DFT results

formula & symmetry & case & method & remark & result \\
\hline
gas-phase reaction Cd(OEt)2 → Cd(OEt) + OEt & - & - & a collision-limit estimate on r2SCAN-D4//PBE0-D3(BJ) & not checked against measurements & log10 of an upper bound on the high-pressure rate constant in s⁻¹ (200 °C) -8.3; log10 of an upper bound on the high-pressure rate constant in s⁻¹ (300 °C) -3.3; log10 of an upper bound on the high-pressure rate constant in s⁻¹ (400 °C) 0.2 \\
In4AsP3 & P-43m & Si on P's site, an ordered alloy & HSE06 hybrid DFT & - & distance from the Si atom to its nearest neighbour, In (charge 0) 2.55 Å; displacement of the Si atom from the lattice site (charge 0) 0.07 Å \\